{"formula": "single Na atom on Se-deficient freestanding monolayer 1H-WSe2, two neighbouring Se atoms removed from the top surface", "xc": "rev-vdW-DF2 on r2SCAN+rVV10 geometries", "remark": "not checked against measurements", "through-sheet diffusion barrier from above, starting at the landing site [eV]": 5.85, "bottom-to-top penetration barrier (Eb) from the as-landed adsorbed state [eV]": 5.34}
{"formula": "β-silicon nitride", "case": "vacancy–carbon complex (v(N)–C(N)), charge -1, spin 1/2, on the N site with 3 Si at a mean 1.73 Å and the N site with 3 Si at a mean 1.74 Å, about Cs symmetry, nucleus: N with 3 Si at 1.73 to 1.74 Å, 4.16 Å from the atom with the most spin, mean of 2 alike", "xc": "HSE06", "Np↑ − Np↓ in the atom's PAW sphere [electrons]": 0.002}
{"formula": "the gas-phase oxidative addition Pt(CH3)2(cod) + SiH2Cl2 → PtH(SiHCl2)(CH3)2(cod)", "case": "cod: 1,5-cyclooctadiene", "xc": "transition-state theory with Eckart tunneling on ωB97M-V//ωB97X-D3(BJ)", "remark": "this method missed its lab check on rates; may be far slower at low pressure", "log₁₀ of the second-order rate constant (cm³ molecule⁻¹ s⁻¹) in the infinite-pressure limit at 100 °C": -22.7, "log₁₀ of the second-order rate constant (cm³ molecule⁻¹ s⁻¹) in the infinite-pressure limit at 200 °C": -21.3, "log₁₀ of the second-order rate constant (cm³ molecule⁻¹ s⁻¹) in the infinite-pressure limit at 300 °C": -20.4, "log₁₀ of the second-order rate constant (cm³ molecule⁻¹ s⁻¹) in the infinite-pressure limit at 400 °C": -19.7}
{"formula": "vacancy on the O sublattice at the 180° ferroelectric domain wall on (100) in polar orthorhombic (Pca2₁) Hf0.5Zr0.5O2", "case": "with the tetragonal pattern reversed and the polar layers in register, cations ordered in planes that alternate along c, charge +2, defect at (0.25, 0.75, 0.25) of the non-polar parent's cell, 3-fold O site, one defect per 51 Å² of wall, wall moving with oxygen crossing the cation plane", "xc": "PBEsol on r2SCAN+rVV10 geometries", "remark": "not checked against measurements; the wall slides freely from some places; the top may be too high, as the path runs back on itself; a well on the path isn't counted; uncorrected for its images' field, which can attract the wall", "maximum cumulative energy rise as the domain wall passes the defect, easier direction [eV]": 1.160, "overall barrier to wall passage through the defect, higher-barrier direction [eV]": 1.235}
{"formula": "H loss from CH3C* to give CH2C* and H* on the N-terminated (10-11) facet of epsilon-TaN", "xc": "harmonic transition-state theory on RPBE//rev-vdW-DF2", "remark": "the barrier may be too low, as DFT didn't follow the whole path; the saddle is mainly another motion than the bond's breaking", "log₁₀ of the forward rate constant kf (s⁻¹) at 200 °C": 3.5, "log₁₀ of the forward rate constant kf (s⁻¹) at 300 °C": 5.0, "log₁₀ of the forward rate constant kf (s⁻¹) at 400 °C": 6.2, "log10 of the reverse rate coefficient in s⁻¹ per surface site at 300 °C, for unit coverages of the reacting species": 2.6}
{"formula": "polar orthorhombic (Pca21) Hf0.5Zr0.5O2 with Te on 6.25% of the cation sites", "case": "stress-free, one quasi-random Hf15Zr15Te2O64 cell", "xc": "LDA", "remark": "not checked against measurements", "calculated band-gap energy (counting any defect levels) [eV]": 3.2}
{"formula": "gaseous SiH2(OtBu)⁻", "case": "singlet, anion of: (tert-butoxo)dihydridosilicon", "xc": "ωB97X-D3(BJ)", "zero-point energy correction [eV]": 3.822}
{"formula": "fcc Rh(111) / Ir2Si-terminated MnP-type IrSi(101) junction", "case": "listed from the bottom up, matched at 12:3 surface cells, strained by up to 2.4%, close-packed rows parallel", "xc": "LAK + Landauer transport", "remark": "the same calculation in r2SCAN missed its lab check on sharp joins of pure metals; an idealized interface; may not be converged; a lower structure may exist", "ASR (area-specific resistance) [fΩ m²]": 5.97, "average reflection probability R for electrons incident from the lower Rh side [%]": 94.7, "average electron reflection probability on incidence from the upper IrSi [%]": 44.8, "Landauer G/A [×10¹⁵ S/m²]": 0.1167}